## RhPd2 [No. 139]
PBEsol results
magnetic moment: 0.31 μB/atom

## Ca5V3O13 [No. 176]
r2SCAN results
magnetic moment: 0.00 μB/atom

## Ag3BiSe4 [No. 12]
r2SCAN+rVV10 results
magnetic moment: 0.00 μB/atom

## AgCuHgSnSe4 [I-4]
HSE06+D3 results
magnetic moment: 0.00 μB/atom

## Ti5Si3 (pentatitanium trisilicide) [No. 140]
r2SCAN results
magnetic moment: 0.00 μB/atom

## Ba4SnS5 [No. 79]
r2SCAN+rVV10 results
magnetic moment: 0.00 μB/atom

## Ca2HfO4 [Pbam]
HSE06 results
magnetic moment: 0.00 μB/atom

## Pt5Te4 [No. 14]
r2SCAN results
magnetic moment: 0.00 μB/atom

## Ta3Nb2Ge4 [No. 14]
r2SCAN results
magnetic moment: 0.00 μB/atom

## ScSnO2 [R-3m]
r2SCAN+rVV10 results
magnetic moment: 0.00 μB/atom

## Ag8In8OTe7Se8 [C2]
HSEsol results
magnetic moment: 0.00 μB/atom

## LiNO2·H2O [No. 14]
r2SCAN+D4 results
magnetic moment: 0.00 μB/atom

## Ga3AsSe3 [No. 8]
r2SCAN+rVV10 results
magnetic moment: 0.00 μB/atom

## Nb2Te [No. 129]
r2SCAN+rVV10 results
magnetic moment: 0.00 μB/atom

## Ti3SnC2 [No. 194]
LDA results
magnetic moment: 0.00 μB/atom

## ZrGeTe4 [No. 36]
r2SCAN+rVV10 results
magnetic moment: 0.00 μB/atom

## AgGeSiP3 [Cc]
r2SCAN results
magnetic moment: 0.00 μB/atom

## KWSbO6 [Ima2]
r2SCAN+rVV10 results
magnetic moment: 0.00 μB/atom

## Bi3AsTe2 [No. 15]
r2SCAN+rVV10 results
magnetic moment: 0.00 μB/atom

## CuGa5Te8 [P-42m]
r2SCAN+rVV10 results
magnetic moment: 0.00 μB/atom

## Mg4CdS5 [No. 119]
r2SCAN results
magnetic moment: 0.00 μB/atom

## tetragonal thallium indium diselenide [No. 140]
HSE06 results
magnetic moment: 0.00 μB/atom

## Zr8C3O2 [No. 12]
r2SCAN results
magnetic moment: 0.00 μB/atom

## Hf2Se3 [No. 9]
r2SCAN+rVV10 results
magnetic moment: 0.00 μB/atom

## Ta2PtTe7 [No. 12]
r2SCAN+D4 results
magnetic moment: 0.00 μB/atom

## Cu2O [Pn-3m]
HSEsol results
magnetic moment: 0.00 μB/atom

## Rb16Li7CuAl8H48 [No. 12]
r2SCANh results
magnetic moment: 0.00 μB/atom

## ScRh2F9 [No. 150]
r2SCAN results
magnetic moment: 0.00 μB/atom

## V5Ga2C3 [R-3m]
PBEsol results
magnetic moment: 0.00 μB/atom

## Ba8Ag7PbTe8F8 [No. 119]
r2SCAN+rVV10 results
remark: the magnetic order is undecided
magnetic moment: 0.03 μB/atom

## Tb2PbTe [No. 141]
r2SCAN results
remark: 4f moments left out
magnetic moment: 0.00 μB/atom

## GaGe2Sb [No. 160]
r2SCAN+rVV10 results
magnetic moment: 0.00 μB/atom